Calculated properties

r2SCAN-D4/SMD//B3LYP-D4 run on the aqueous cleavage of the Hf-O bond of Hf(OH)3-OZr(OH)3 (a cluster model of doped or mixed HfO2) by HF with H3O⁺, 3 further explicit waters, etchant at 1 mol/L, its parts already together, a path on which the metal first binds the new group (remark: this method missed its lab check; the metal has fewer neighbors than in many solids, so may react far more easily than its film; the metal may hold too few waters; ωB97M-V's barriers on metals are below measured ones; forms with a further bridge, which can be much lower, were left out) finished: Δ‡G at 25 °C (greatest increase from the reactants or any preceding local minimum) = 53.9 kJ mol⁻¹, common logarithm of the transition-state theory (TST) rate per bond per second with 1 molar pre-associated etchant at 25 °C = 3.4
GGA-PBEsol run on titanium monoaluminide in P4/mmm, tetragonal, randomly placed Cl atoms on Al sites, c = 5.9/100 per lattice site, or 12% relative to Al sites only (remark: many defects may have changed form on relaxing) finished: minimum Cl–Cl nearest-neighbor distance = 2.81 Å, shortest Cl–Al distance = 2.82 Å, shortest Cl–Ti distance = 2.24 Å, minimum Al–Al nearest-neighbor distance = 2.62 Å, shortest Al–Ti distance = 2.65 Å, minimum Ti–Ti nearest-neighbor distance = 2.65 Å
DD-r2SCAN run on sapphire (aluminum(III) oxide), complex formed by a Zn substitutional on Al and a La substitutional on Al, minimum-energy configuration at every charge state (remark: not checked against measurements) finished: relaxation volume in charge state -1 with the Fermi level at the valence band maximum = 22.8 Å³, Ω_rel for q = -1 with E_F at the conduction-band minimum = 14.8 Å³, strain derivative of the defect formation energy, dE_f/dε, for biaxial tension in the (001) plane, q = -1, E_F at the VBM = -900 meV/%, strain derivative of the defect formation energy for uniaxial stress along [100] (tensile strain positive), charge state -1, E_F at the VBM, minimum over defect orientations = -346 meV/%, max ∂E_form/∂ε for [100] uniaxial stress, tension positive, maximum taken over orientations, charge state q = -1, ε_F = VBM = -295 meV/%
r2SCAN meta-GGA run on dinickel silicide in Pnma, orthorhombic, Ti substitutional on Ni, lowest of the nonequivalent sites, elemental-reference or zero-vacancy-energy bounds for the rich limits, equilibrium with other compounds disregarded (remark: not checked against measurements) finished: heat of solution of bulk titanium at the Ni-rich limit = 0.25 eV, heat of solution of bulk titanium at the Si-rich limit = -0.54 eV
r2SCAN+rVV10 run on Si(111), with one H on each top Si atom, band of the N-C stretch of CH2 bonded to C and N (mixed with the N-C stretch of CH3 bonded to N; 3 modes per cell) at the reacting site after the step Si-H* + Hf(NEtMe)4 → Si-Hf(NEtMe)3* + HNEtMe, 1.2 nm² cell (remark: the product may have lower forms) finished: average length of the bonds undergoing the stretching vibration = 1.454 Å, Cartesian IFC between the bonded atoms in the bond direction = 18.9 eV/Å², assigned motion's contribution to the vibrational band = 41 %
r2SCAN meta-GGA run on amorphous In-Ga oxide (In:Ga = 1:1), In atom (bonded to 5 O; 3.91 Å from the defect) at interstitial H (charge +1; as a hydroxyl; nearest metals Ga at 2.3 Å, Ga at 2.4 Å, Ga at 2.7 Å, Ga at 2.8 Å and In at 2.9 Å) (remark: such values missed their lab check, which had only other elements; a learned potential made the glass) finished: QCC C_Q for In-115 = 131 MHz, EFG asymmetry parameter η = 0.61
r2SCAN+rVV10 run on a free-standing (001) film of 6 cation layers cut from polar orthorhombic (Pca21) ZrO2, polar axis c, 1×2 cell, with 2 × (OH⁻ added on the positive face and H⁺ added on the negative face), doped with 1 La for Zr and 1 interstitial H per 53 Å² cell, dopants in the middle layers (remark: not checked against measurements; includes a rearrangement of a face; sensitive to the arrangement of H; its sign can depend on which middle layer the dopants took) finished: dopant-induced shift in the vacuum-level step ΔE_vac (P+ surface minus P− surface) = -1.05 eV
r2SCAN+rVV10 run on Hf₀.₇₅Zr₀.₂₅O₂ (polar orthorhombic Pca2₁) doped with Al on 6.25% of the cation sublattice and charge-balanced by vacancies on 1.56% of O sites, stress-free cell, one SQS of composition Hf₂₃Zr₇Al₂O₆₃, uniform +P to -P reversal, polar ↔ spacer layers (remark: this method missed its lab check; real films switch at far lower fields) finished: intrinsic coercive field from max. dE/dP along the path, forward switching = 9.6 MV/cm, E_c,int from the path's maximum slope, backward direction = 7.4 MV/cm
r2SCAN+rVV10 run on hydroxylated In₂O₃ (bixbyite) (111), 3.4 bridging OH/nm^2, reaction OH* + tBuOH → OtBu* + H2O (surface group's replacement), periodic surface cell, 1.78 nm² finished: zero-point energy correction to the activation energy from the adsorbed state = -0.09 eV, ΔZPE of the transition state relative to the separated reactants = -0.07 eV, zero-point correction to E_ads before reaction = 0.02 eV
ωB97X-D3(BJ) run on gaseous Co(OH)(CO)2 finished: total dipole moment = 2.52 D
RPBE//rev-vdW-DF2 run on CoH(PF₃)₄* → Co(PF₃)₄* + H* on Si-terminated CoSi₂(111) with 6.1 Si/nm² preadsorbed, cell cross-section 1.49 nm^2 (remark: the barrier may be too low, as DFT didn't follow the whole path; the clean surface's cell may differ in width) finished: difference in gas-referenced transition-state energy between the covered and clean surfaces (covered − clean) = -0.70 eV
r2SCAN meta-GGA run on aluminium nitride in P6₃mc, hexagonal, cleavage through a sheet of Ca on Al sites in the (10-10) plane, wurtzite, 1.62 Ca atoms/nm² (1 per 4 primitive surface cells), charge-neutral supercell, cleavage across an interlayer spacing of 1.79 Å, both faces terminated by Al and N, Ca in the bulk before cleavage finished: Bader charge on Ca = 1.42 e, minimum Ca-N distance = 2.196 Å, Ca site moment, m(Ca) = 0.04 μ_B, sheet-normal dilatation = 0.12 Å
r2SCAN meta-GGA run on Mo2C in Pbcn, Au on Mo's site, rich limits set by the pure elements or spontaneous vacancies, ignoring other compounds (remark: not checked against measurements) finished: heat of solution of bulk gold at the Mo-rich limit = 2.91 eV, heat of solution of bulk gold at the C-rich limit = 2.65 eV
LC-ωPBE run on Si dangling bond with one Ge, one O and one Si neighbour near the interface of HfO₂/SiO₂ on (001)-oriented Si₀.₅Ge₀.₅ strained to Si, 0.7 Å into the Si0.5Ge0.5 from interface 1, the upper (001) face of Si0.5Ge0.5 against SiO2, total charge 0, reaction: among the atoms of Si• + H2S, a step that breaks Ge-Si, Hf-S and S-H and forms Si-H and Si-S (remark: one path at one site in one model; not checked against measurements) finished: initial-state energy relative to the isolated neutral dangling bond and gas-phase H₂S = -0.79 eV, formation energy of the final state from the neutral dangling bond and gas-phase H₂S = -0.42 eV
harmonic transition-state theory on rev-vdW-DF2 run on hydrogen loss from adsorbed (CH₃)₃CNH₂ ((CH₃)₃CNH₂* → CH₃C(CH₂)(CH₃)NH₂* + H*) on the Ru(0001) slab carrying 1.9 preadsorbed C5H4Me groups per nm², cell cross-section 1.59 nm^2 (remark: this method missed its lab check on clean surfaces' barriers; may be too fast, as any rise to the separated fragments isn't counted) finished: log₁₀ of the forward rate constant k_f (s⁻¹) at 200 °C = 6.1, log₁₀ of the forward rate constant k_f (s⁻¹) at 300 °C = 7.2, log₁₀ of the forward rate constant k_f (s⁻¹) at 400 °C = 8.0
r2SCAN meta-GGA run on crystalline BP (F-43m) containing 3.12 C_B impurities per hundred B sites (1.3×10²¹ cm⁻³), neutral dopants arranged periodically, fixed undoped r2SCAN cell, without spin-orbit interaction (remark: not checked against measurements) finished: unfolded-band spectral weight at k_F = 64 %, proportion of the band's wavefunction weight on C sites at E = E_F = 7.4 %, site-projected band weight at the Fermi surface (replaced atom, before doping) = 1.2 %
r2SCAN molecular dynamics run on low-cristobalite SiO₂(101) with 4.9 single silanol groups per nm², then 2.5 HCl per nm² added, recoil ejection of H3O from the surface, kick along the outward normal to the group H3O as a whole, which has no covalent bonds to the surface and whose O lies 0.99 Å below the highest atom, 1.63 nm² cell at 0 K, one trajectory after a recoil of 1.678 eV, the departing fragment being the kicked atoms with any ligands that hung on them, less any that have broken away (remark: may be off, as the trajectory didn't conserve energy well) finished: sum of the atomic-sphere magnetic moments of the departing fragment at 13.3 fs = 0.00 μ_B, sum of the atomic-sphere magnetic moments of the departing fragment at 26.8 fs = 0.00 μ_B, sum of the atomic-sphere magnetic moments of the departing fragment at 40.48 fs = 0.00 μ_B, sum of the atomic-sphere magnetic moments of the departing fragment at 57.08 fs = 0.00 μ_B, sum of the atomic-sphere magnetic moments of the departing fragment at 76.22 fs = 0.00 μ_B, sum of the atomic-sphere magnetic moments of the departing fragment at 96.54 fs = 0.00 μ_B
RPBE//r2SCAN+rVV10 run on tetragonal SrTiO₃(001) in a reconstructed, hydroxylated SrO-terminated form with OH shared between two Sr and lattice OH, after Cl substitution of 3.3 OH nm⁻², reaction OH(surface) + HCl(g) → Cl(surface) + H2O(g), 1.21 nm^2 surface supercell (remark: not checked against measurements) finished: avg. reaction energy, zero to current coverage = -0.90 eV, average reaction energy from 1.7 per nm² to this coverage = -0.79 eV
HSE06-D3(BJ)//r2SCAN+rVV10 run on fluorinated m-HfO₂(1̄11), F areal density 18.3 × 10¹⁴ cm⁻², reaction Hf(CH3COO)2* + 2 F* → Hf vacancy + HfF2(CH3COO)2(g) at a top Hf atom (originally bonded to 6 F; already out on the surface, 6.3 Å from its lattice site), with surface reconstruction, 1.31 nm² surface cell (remark: not checked against measurements; the surface has many rebuilt forms, and lower ones may exist; the surface is metastable, as it has a lower form) finished: desorption energy of the etching product = 3.49 eV
optB88-vdW//rev-vdW-DF2 run on adsorbed (CH₃)₂NNH₂ on Ir(111) with preadsorbed PF₃ at 2.9 per nm², cell cross-section 1.03 nm^2 (remark: the same calculation in rev-vdW-DF2 missed its lab check on clean surfaces) finished: binding energy to the surface (negative if bound) = -2.05 eV, E_ads − E_ads(clean surface), positive if weaker = -0.22 eV
r2SCAN+rVV10 run on (001)-oriented monoclinic HfO₂ after surface hydroxylation (7.6 × 10¹⁴ OH/cm² in bridging sites), F atom (bonded to B, and to Hf of the surface) of intact adsorbed BF3, coverage 0.95 × 10¹⁴ cm⁻² finished: F–B bond length = 1.50 Å, r(F_ads–Hf_surf) = 2.23 Å, height relative to the topmost heavy atom of the surface before adsorption = 1.0 Å
ωB97M-V/SMD//B3LYP-D4 run on the first transition state in the aqueous cleavage of the Si-O bond of Si(CH2SiH3)(OH)2-OSiH3 (a cluster model of a low-k film or a silane's monolayer) by water (helped by H3PO4), 3 further explicit waters, etchant at 1 mol/L, associative path; at this point: Si-O forms and 3 H transfers finished: WBI(Si–O_leaving) = 0.46, IAO-derived charge of the silicon center = 1.78 e, IAO partial charge of the leaving oxygen atom = -0.89 e, Wiberg bond index (WBI) for the incipient Si–O bond = 0.32
r2SCAN+rVV10 on rescaled rev-vdW-DF2 geometries run on H diffusion into the Si/Ti-terminated Ti₅Si₃(0001) surface, H coverage 2.1 atoms/nm², from the most stable surface site to the most stable subsurface site up to 2.15 Å deep (remark: not checked against measurements; the slab may have a lower magnetic state) finished: overall ΔE‡ (no ZPE correction) = 0.88 eV
HSE06 ΔSCF on r2SCAN+rVV10 geometries run on bare hexagonal La2O3(0001), C atom (bonded to 2 O and C, and to O and La of the surface) of intact adsorbed acetic acid, coverage 0.83 per nm² (remark: its lab check passed, but had no case like this; at best metastable, as a reacted form is lower; a little less sure, as it converged slowly) finished: E_B(C 1s) (adsorbate-free surface E_vac = 0, calibrated to one experimental line) = 293.32 eV